{"formula": "LaAuZn2", "sg": "Amm2", "xc": "r²SCAN", "imaginary part of the interband dielectric function at 3 eV": 10, "imaginary part of the interband dielectric function at 5 eV": 6.2}
{"formula": "Fe6Si", "sg": "R-3m", "xc": "r²SCAN", "imaginary part of the interband dielectric function at 0.5 eV": 60, "imaginary part of the interband dielectric function at 0.75 eV": 41, "imaginary part of the interband dielectric function at 1 eV": 30, "imaginary part of the interband dielectric function at 1.25 eV": 25, "imaginary part of the interband dielectric function at 1.5 eV": 21, "imaginary part of the interband dielectric function at 2 eV": 18}